DFT results

According to r²SCAN, a Zn atom (bonded to 4 O; 3.62 Å from the defect) at an O vacancy (charge +2; the missing O was bonded to 1 Ga and 3 Zn; nearest metals Zn at 1.7 Å, Zn at 2.4 Å, Ga at 2.4 Å, Zn at 3.0 Å and Ga at 3.3 Å) in a-InGaZnO (In:Ga:Zn = 1:1:2) (remark: not checked against measurements; a learned potential made the glass; includes a lasting rearrangement of the glass; without the cell's charged background, about 0.2 eV higher per unit of positive charge; with the core hole its sign may differ) has an initial-state Zn 1s binding-energy shift (relative to its element's mean in the defect-free film) of 0.06 eV and an initial-state Zn 1s binding-energy shift (relative to the same atom without the defect) of -0.08 eV.
According to rev-vdW-DF2, cyclo[C(CH3)CH(O)CHCCH](ads) on Ir(100) (remark: this method missed its lab check) has a formation energy (against CH4(g), H2O(g) and H2(g)) of 5.27 eV.